formula, case, functional, remark, Si 2p3/2 XPS peak position on a binding-energy scale zeroed at the adsorbate-free surface's vacuum level and calibrated with one measured line [eV], EB(Si 2p3/2) − EB(substrate Si 2p3/2) [eV]
"dried amorphous SiO2, with strained, exposed Si and 1.4 free OH per nm²", "surface Si atom (bonded to 4 O, and to N of the adsorbate; 1.4 Å below the adsorbate-free surface's top heavy atom) beside intact adsorbed SiMe2(NMe2)2, coverage 0.69 per nm²", HSE06 ΔSCF on r2SCAN+rVV10 geometries, "its lab check passed, but had no case like this; one small patch, and a learned potential made the glass; the surface is metastable, as it has a lower form", 109.18, 0.33